{"compound": "BaBi4O6Br2", "space_group": "I4/mmm", "system": "electrons", "method": "r²SCAN + SOC", "remark": "The undoped crystal's own electrons and holes change the coefficient by 10 μV/K or more up to 10²⁰ per cm³ at 300 K, up to 10²⁰ at 600 K and up to 10²⁰ at 900 K, and the second set's often at heavier doping and lower temperature too. Those values hang on the overlap, and on giving electrons and holes the same relaxation time. r2SCAN can close a real gap. HSE06 gives these bands a gap of 0.05 eV", "peak τ-scaled power factor σS²/τ at 300 K [×10¹⁰ W/(m K² s)]": 0.59, "peak τ-scaled power factor σS²/τ at 600 K [×10¹⁰ W/(m K² s)]": 1.9, "peak τ-scaled power factor σS²/τ at 900 K [×10¹⁰ W/(m K² s)]": 4.6}
{"compound": "W2HfO8", "space_group": "P2_13", "method": "r²SCAN", "frequency of the most intense IR-active phonon [cm⁻¹]": 756, "intensity of the strongest IR band [km/mol]": 5601, "ΣI_IR [km/mol]": 13150, "frequency of the highest polar LO mode [cm⁻¹]": 1038}
{"compound": "Na3VF6", "space_group": "P21/c", "method": "HSE06", "ε_inf": 1.98, "optical refractive index": 1.41, "double refraction": 0.007, "sub-bandgap reflectance": 0.029, "high-frequency polarizability α_∞ [Å³ per formula unit]": 7.25}
{"compound": "AgLa2P2O", "space_group": "C2/m", "system": "T/K = 300", "method": "r²SCAN", "median heat-carrier speed in the least thermally conductive direction [km/s]": 1.5, "κ-weighted median phonon lifetime for transport along the least conductive direction [ps]": 13}